Simulation summary

Within MACE-MPA-0 (machine-learned potential), a (100)-oriented As2Co2Th surface (space group P4/nmm) (t_film = 6.2 Å) is found to have a surface energy σ of 1.21 J m-2. a (100)-oriented AgCoGaO3 surface (space group Pmn21) (t_film = 6.0 Å) was studied in r²SCAN+rVV10 (remark: doubtful: it includes the strain energy of another functional's geometry), where its surface energy σ equals 0.90 J m-2.